AM05 run on Sb2GaP2As (space group Cm) finished: energy of formation = 0.10 eV per atom
DFT (PBE) run on In2Sc2YN5 (space group R3m), -0.75% uniaxial strain along [1-100] finished: energy relative to the unstrained cell = 0.729 meV/atom, uniaxial stress, positive in tension = -2.322 GPa
DFT (PBEsol) run on LiPt6Zn (space group P4/mmm) finished: lattice constant a = 3.849 Å, lattice constant c = 7.693 Å, density = 18.11 g/cm³, mean distance to the nearest neighbour = 2.712 Å
DFT (PBEsol) run on WNbTiHfN4 (space group P2/m) finished: calculated band gap = 0.00 eV
GFN1-xTB (tight binding) run on GeSiC2 (space group P3m1), +1.2% biaxial strain in the (11-20) plane (remark: without LO-TO splitting) finished: top optical phonon = 685 cm⁻¹
vdW-DF-C09 run on CoPt2NiGe4 (space group Pm), -1.6% uniaxial strain along [100] finished: volume = 14.8 Å³ per atom
DFT (PBEsol) run on Zr3Sr2BaO9 (space group P4/mmm) finished: hole mass (harmonic mean over directions) = 1.292 m_e
DFT (r2SCAN) run on silica (space group P6222), -2% biaxial strain in the (11-20) plane finished: mean electron mass = 0.53 electron masses [experiment: SiO2 (amorphous): electron mass 0.5 m_e (film, tunnelling effective mass, thermally grown thin oxide, Fowler-Nordheim tunnelling)]
PBE0 run on Ge5HfN8 (space group I-4) finished: calculated smallest direct gap = 3.186 eV
PBE+D3(BJ) run on 1T-zirconium disulfide, on the lattice of SnS2 finished: calculated band gap = 0.80 eV [experiment: unstrained ZrS2 (P-3m1): band gap 1.82 eV]
DFT (PBE) run on Rh2SrP2 (space group I4/mmm) finished: volume = 18.7 Å³ per atom
DFT (PBE) run on PbZnO3 (space group C2/m) finished: calculated band gap = 0.00 eV
DFT (PBEsol) run on VTa3N4O4 (space group Cm) (remark: doubtful) finished: mean electron mass = 1.81 electron masses
r²SCAN+D3(BJ) run on Hf3NbS8 (space group P2/m), -1.5% uniaxial strain along [010] finished: longest distance from Hf to its first shell of neighbours = 2.540 Å, mean transverse strain = 0.255 %
hybrid DFT (HSE06) run on alabandite (manganese sulfide) (remark: not the ground state) finished: net moment = 2.50 μB per atom
DFT (PBE) run on Mg3HgS4 (space group P3m1) finished: mean electron mass = 0.20 electron masses
PBE+rVV10L run on AgNiAsCl (space group R3m) finished: volume = 18.2 Å³ per atom
MACE-MPA-0 (machine-learned potential) run on beta-pyrochlore W2CsO6, +2% biaxial strain in the (001) plane finished: volume = 16.7 Å³ per atom
RPBE run on α-tin finished: density of states within about 0.2 eV of the Fermi level = 0.081 states/eV per atom
DFT (r2SCAN) run on HgCo3Mn4O12 (space group Im-3) finished: largest spin moment on one atom = 3.520 μB
PET-OMat-S (machine-learned potential) run on L12 Pt3Ag (space group Pm-3m) finished: energy of formation = 0.02 eV per atom
DFT (PBE) run on Zr2SrBaS6 (space group P-6m2) (remark: without LO-TO splitting) finished: top optical phonon = 365 cm⁻¹
GFN1-xTB (tight binding) run on Ga2PAs (space group P3m1), on the lattice of In2PAs finished: shear modulus (Hill average) = 26.15 GPa, Young's modulus (Hill average) = 59.69 GPa, elastic constant C11 = 65.90 GPa, elastic constant C12 = 12.23 GPa, elastic constant C13 = 6.73 GPa, elastic constant C33 = 66.66 GPa
Stillinger-Weber (force field) run on Zn2Cd3S5 (space group R3m), -2% uniaxial strain along [11-20] finished: volume = 22.4 Å³ per atom